First-principles data

Within transition-state theory on rev-vdW-DF2//r2SCAN+rVV10, the reaction O-H* + Ru(tmm)(CO)3 → O-Ru(CO)3(tmm·H)* (Ru(tmm)(CO)3 = tricarbonyl(trimethylenemethane)ruthenium) at a full inhibitor layer of phenylphosphonic acid (bound by PhPO3H2 + OH* → PC6H6O3* + H2O; 3.4 per nm²), less one molecule per cell, on amorphous SiO2 with 4.1 OH per nm² (1.45 nm² cell, gas at 10 Pa) (remark: not checked against measurements; one patch of a glass that a learned potential made; the product can fall back, so it assumes a further step that takes 1 s; the slab has a lower form; with estimated vibrations) is found to have a base-10 logarithm of the per-site net rate in s⁻¹ at 150 °C, assuming no competing reactions of -19.7, a base-10 logarithm of the per-site net rate in s⁻¹ at 250 °C, assuming no competing reactions of -18.7 and a base-10 logarithm of the per-site net rate in s⁻¹ at 350 °C, assuming no competing reactions of -18.0.
The reaction HfCpCl3 → HfCl3* + C5H5* (HfCpCl3 = trichloro(cyclopentadienyl)hafnium) on clean Co(0001) (0.84 nm² cell, gas at 10 Pa) was studied in transition-state theory on optB88-vdW//r2SCAN+rVV10 (remark: r2SCAN+rVV10 missed its lab check on sticking probabilities; crowded by its periodic images; from a constrained structure, not a true saddle; the product can fall back, so it assumes a further step that takes 1 s; with estimated vibrations), where its base-10 logarithm of the per-site net rate in s⁻¹ at 150 °C, assuming no competing reactions equals 3.7, its base-10 logarithm of the per-site net rate in s⁻¹ at 250 °C, assuming no competing reactions equals 4.0, its base-10 logarithm of the per-site net rate in s⁻¹ at 350 °C, assuming no competing reactions equals 2.7 and its base-10 logarithm of the per-site net rate in s⁻¹ at 450 °C, assuming no competing reactions equals 0.5.
The reaction RuCp2 → C10H9Ru* + H* (by C-H scission, on the surface's metal atoms; RuCp2 = bis(cyclopentadienyl)ruthenium) on Mo(110) with a (2×1) array of threefold-coordinated O adatoms at a coverage of 0.5 ML (1.12 nm² cell, gas at 10 Pa) was studied in transition-state theory on optB88-vdW//r2SCAN+rVV10 (remark: r2SCAN+rVV10 missed its lab check on sticking probabilities; assumes that the H is carried off), where its base-10 logarithm of the per-site net rate in s⁻¹ at 150 °C, assuming no competing reactions equals 0.3, its base-10 logarithm of the per-site net rate in s⁻¹ at 250 °C, assuming no competing reactions equals 0.3, its base-10 logarithm of the per-site net rate in s⁻¹ at 350 °C, assuming no competing reactions equals 0.3 and its base-10 logarithm of the per-site net rate in s⁻¹ at 450 °C, assuming no competing reactions equals 0.3.
Within transition-state theory on rev-vdW-DF2//r2SCAN+rVV10, the reaction [C4H9S]* + Ta(NMe2)5 → NMe2* + [C4H9S]Ta(NMe2)4 (Ta(NMe2)5 = pentakis(dimethylamido)tantalum) at a full inhibitor layer of butanethiol (bound by BuSH → C4H9S* + ½ H2; 6.1 per nm²), less one molecule per cell, on clean W(110) (1.48 nm² cell, gas at 10 Pa) (remark: not checked against measurements; an inhibitor lifts off the surface, over an unknown barrier; from a constrained structure, not a true saddle; the final products' energy is unknown; the reference layer relaxed to a lower form; with estimated vibrations) is found to have a base-10 logarithm of the per-site net rate in s⁻¹ at 150 °C, assuming no competing reactions of -102.4, a base-10 logarithm of the per-site net rate in s⁻¹ at 250 °C, assuming no competing reactions of -84.1 and a base-10 logarithm of the per-site net rate in s⁻¹ at 350 °C, assuming no competing reactions of -71.5.
Within transition-state theory on r2SCAN+rVV10, the reaction [C6H6N]* + MoO2Cl2 → Cl* + [C6H6N]MoO2Cl at a full inhibitor layer of aniline (bound by aniline + NH2* → C6H6N* + NH3; 3.8 per nm²), less one molecule per cell, on aminated monoclinic HfO2(001), with 3.8 bridging NH2 and 3.8 bridging OH per nm² (1.06 nm² cell, gas at 10 Pa) (remark: not checked against measurements; in the adsorbed product the ligand only bridges to the surface; no saddle was found; the products lie above the transition state; the slab has a lower form; with estimated vibrations) is found to have a base-10 logarithm of the per-site net rate in s⁻¹ at 250 °C, assuming no competing reactions of -0.8, a base-10 logarithm of the per-site net rate in s⁻¹ at 400 °C, assuming no competing reactions of 1.1 and a base-10 logarithm of the per-site net rate in s⁻¹ at 550 °C, assuming no competing reactions of 1.8.
Within transition-state theory on r2SCAN+rVV10, the reaction [CH3S]* + Mo(CO)6 → [CH3S]Mo(CO)5* + CO at a full inhibitor layer of methanethiol (bound by MeSH → CH3S* + ½ H2; 6.2 per nm²), less one molecule per cell, on clean (100)-oriented TiN surface (1.78 nm² cell, gas at 10 Pa) (remark: not checked against measurements; with estimated vibrations) is found to have a base-10 logarithm of the per-site net rate in s⁻¹ at 150 °C, assuming no competing reactions of -14.9, a base-10 logarithm of the per-site net rate in s⁻¹ at 250 °C, assuming no competing reactions of -12.4 and a base-10 logarithm of the per-site net rate in s⁻¹ at 350 °C, assuming no competing reactions of -10.7.
The reaction [C6H5O]* + MoCl5 → Cl* + [C6H5O]MoCl4 at a full inhibitor layer of phenol (bound by phenol → C6H5O* + H*; 1.7 per nm²), less one molecule per cell, on amorphous Si3N4 with 4.3 NH2 and 4.3 NH per 100 Å² of surface (1.16 nm² cell, gas at 10 Pa) was studied in transition-state theory on r2SCAN+rVV10 (remark: not checked against measurements; from a constrained structure, not a true saddle; its edge-sharing tetrahedra may be unusually reactive; its electronic state is in doubt; one patch of a glass that a learned potential made; the slab has a lower form; with estimated vibrations), where its base-10 logarithm of the per-site net rate in s⁻¹ at 250 °C, assuming no competing reactions equals -11.9, its base-10 logarithm of the per-site net rate in s⁻¹ at 400 °C, assuming no competing reactions equals -9.6 and its base-10 logarithm of the per-site net rate in s⁻¹ at 550 °C, assuming no competing reactions equals -8.3.
The reaction [C6H6N]* + Si2Cl6 → Cl* + [C6H6N]Si(SiCl3)Cl2 at a full inhibitor layer of aniline (bound by aniline → C6H6N* + ½ H2; 5.4 per nm²), less one molecule per cell, on bare Cu(111) (1.48 nm² cell, gas at 10 Pa) was studied in transition-state theory on r2SCAN+rVV10 (remark: not checked against measurements; a higher saddle may lie on the way; a lower path may exist; from a constrained structure, not a true saddle; the separated products may be too high; the top may be a constrained point on the way into the layer; with estimated vibrations), where its base-10 logarithm of the per-site net rate in s⁻¹ at 250 °C, assuming no competing reactions equals -22.8, its base-10 logarithm of the per-site net rate in s⁻¹ at 400 °C, assuming no competing reactions equals -17.8 and its base-10 logarithm of the per-site net rate in s⁻¹ at 550 °C, assuming no competing reactions equals -14.5.
The reaction RuO4 → RuO3* + O* at a full inhibitor layer of butanoic acid (bound by nPrCOOH → C4H7O2* + ½ H2; 6.3 per nm²), less one molecule per cell, on clean Ru(0001) (1.57 nm² cell, gas at 10 Pa) was studied in transition-state theory on rev-vdW-DF2//r2SCAN+rVV10 (remark: not checked against measurements; from a constrained structure, not a true saddle; the adsorbed precursor is ionized, so this holds only at about one per cell; the inhibitors move aside, over an unknown barrier; the rate leaves out the wait in a deeper state, so may be far too fast; the top may be a constrained point on the way into the layer; with estimated vibrations), where its base-10 logarithm of the per-site net rate in s⁻¹ at 150 °C, assuming no competing reactions equals -1.1, its base-10 logarithm of the per-site net rate in s⁻¹ at 250 °C, assuming no competing reactions equals -0.8 and its base-10 logarithm of the per-site net rate in s⁻¹ at 350 °C, assuming no competing reactions equals -0.6.